hafnium selenide HfSe2 (R-3m) | rev-vdW-DF2 | energy of formation -1.3 eV/atom
Li8Se3SO16 (P2) | DFT (LDA) | energy of formation -1.7 eV/atom
Cd4Sb2Se (I4/mmm) | DFT (PBEsol) | energy of formation 0.2 eV/atom
LaAuIn5 (P4/mmm) | BEEF-vdW | energy of formation -0.3 eV/atom
Ti3CrSe8 (P-3m1) | TM (remark: doubtful: it includes the strain energy of another functional's geometry) | energy of formation -1.0 eV/atom
Hf-Au-Hg compound HfAu4Hg (C2/m) | hybrid DFT (HSE06) | energy of formation -0.3 eV/atom
Mg5Sc3 (I4/mmm) | MACE-MPA-0 (machine-learned potential) | energy of formation 0.0 eV/atom
vanadium boride V2B (I4/mcm) | rev-vdW-DF2 (remark: doubtful: it includes the strain energy of another functional's geometry) | energy of formation -0.6 eV/atom
Mn-Co-Ni compound MnCo4Ni4 (I4/mmm) | MACE-MPA-0 (machine-learned potential) | energy of formation 0.0 eV/atom
Pb5HgSeTe5 (P3m1) | vdW-DF2 (remark: doubtful: it includes the strain energy of another functional's geometry) | energy of formation -0.3 eV/atom
InAl3N3Sb (P3m1) | RPA@r²SCAN (remark: doubtful: it includes the strain energy of another functional's geometry) | energy of formation -1.0 eV/atom
aluminum indium sulfide AlInS3 (R3m) | DFT (r2SCAN) (remark: doubtful: it includes the strain energy of another functional's geometry) | energy of formation -0.9 eV/atom
silver zinc gallium selenide AgZn2GaSe4 (I-42m) | DFT (r2SCAN) | energy of formation -0.7 eV/atom
Ag-Cu compound Ag7Cu (Cmmm) | hybrid DFT (HSE06) | energy of formation 0.0 eV/atom
Au2HgGeS4 (Pmn21) | WC (remark: doubtful: it includes the strain energy of another functional's geometry) | energy of formation -0.1 eV/atom
strontium platinum oxide Sr2PtO4 (Cmmm) | MACE-MPA-0 (machine-learned potential) | energy of formation -2.0 eV/atom